When a free-standing HfO₂ slab (parent phase: monoclinic P21/c, orientation: (110), cation layers: 8) (relaxed in-plane lattice parameters, as-cut surface areas, clean surfaces) is calculated with one-shot HSE06 on r2SCAN+rVV10 orbitals and geometries (remark: not checked against measurements; the k-mesh can miss a band edge), the electron affinity (from the bulk band edge, mean of both faces) is 1.22 eV. When an unsupported (112) nanosheet comprising 8 cationic layers of t-ZrO₂ (P42/nmc) (orientation referred to a 3.6 Å × 3.6 Å × 5.2 Å cell, in-plane strain εxx = εyy = -1.5%, uncovered faces) is calculated with HSE06 on r2SCAN+rVV10 geometries (remark: not checked against measurements; the k-mesh can miss a band edge), the electron affinity (from the bulk band edge, mean of both faces) is 2.08 eV. When a free-standing (211) film of 5 cation layers cut from antipolar orthorhombic (Pbca) Hf0.5Zr0.5O2 (indexed on a 10.0 × 5.2 × 5.1 Å cell, Hf and Zr in alternate planes, with 4 H2O taken up on each face per 90 Å² cell) is calculated with one-shot HSE06 on r2SCAN+rVV10 orbitals and geometries (remark: not checked against measurements; sensitive to the arrangement of H; the k-mesh can miss a band edge), the electron affinity (from the bulk band edge, face with the higher vacuum level) is 1.85 eV and the electron affinity (from the bulk band edge, face with the lower vacuum level) is 1.48 eV.